Calculated properties

| Compound | Symmetry | Theory | Lowest zone-center optical phonon frequency (negative if imaginary) [cm^-1] |
|---|---|---|---|
| CsAgPdSe2 | No. 44 | DFT (PBEsol) | 33.73 |
| C4H12Cl2CoN20 | No. 104 | PET-OMat-S (machine-learned potential) | -67.03 |
| LaB2C | No. 166 | DFT-LDA | 128.1 |
| Ca3Re2O7 | No. 139 | PET-MAD-S 1.6 (machine-learned potential) | -108.6 |
| Ni9ZnAs2 | No. 123 | SevenNet-0 (machine-learned potential) | 52.34 |
| ScBiH2ClI3 | No. 156 | MACE-MPA-0+D3(BJ) (machine-learned potential) | -46.11 |
| CaMgCu2As2 | P-3m1 | MACE-MPA-0 (machine-learned potential) | 46.02 |
| CaFeNiSi2 | No. 119 | DFT (PBEsol) | 211.2 |